Within r2SCAN+rVV10, Cs3Y2PaS6 (space group C2/m) is found to have a theoretical band gap of 0.00 eV.
MnRuBe4 (space group F-43m) was studied in DFT-r2SCAN, where its volume equals 9.3 Å³ per atom.